compound; space group; system; functional; result
Al3NSb2; P3m1; on the lattice of Al3NAs2; TPSS; density of states within about 0.2 eV of the Fermi level 0.298 states/eV per atom
trigonal SnPt2Se6; P-3m1; biaxial ε∥ = +2%, (0001) plane; rev-vdW-DF2; "density of states within about 0.2 eV of the Fermi level 0.204 states/eV per atom; energy relative to the unstrained cell 7.674 meV/atom; mean in-plane stress, positive in tension 2.700 GPa"
monoclinic ScTaPb2Ge2; C2; biaxial ε∥ = +1.5%, (100) plane; DFT-LDA; density of states within about 0.2 eV of the Fermi level 0.464 states/eV per atom
trigonal NiPtCu; P3m1; -; revPBE; "density of states within about 0.2 eV of the Fermi level 1.159 states/eV per atom; mean Fermi velocity 3.195 10⁵ m/s; spin polarisation near the Fermi level -62.92 %; largest spin moment on one atom 0.553 μB"
tetragonal BiBa2NbO6; P4/mmm; -; DFT (PBE); density of states within about 0.2 eV of the Fermi level 0.116 states/eV per atom
trigonal AgAuSn2; P-3m1; using the AgCuSn2 cell parameters; DFT (PBE); "density of states within about 0.2 eV of the Fermi level 0.337 states/eV per atom; mean Fermi velocity 10.86 10⁵ m/s; Drude plasma energy (mean over directions) 7.567 eV; Drude plasma energy (in the basal plane) 7.983 eV; Drude plasma energy (along c) 6.658 eV; resistivity times mean free path, ρλ (mean over directions) 10.21 10⁻¹⁶ Ω m²"
hexagonal TiPdGe; P-62m; -; LDA (VWN); density of states within about 0.2 eV of the Fermi level 0.512 states/eV per atom
orthorhombic TiAlAs; Fdd2; +3.6% (001) biaxial strain, out-of-plane dimension fixed; DFT (r2SCAN); "density of states within about 0.2 eV of the Fermi level 0.349 states/eV per atom; energy relative to the unstrained cell 39.21 meV/atom; mean in-plane stress, positive in tension 10.36 GPa"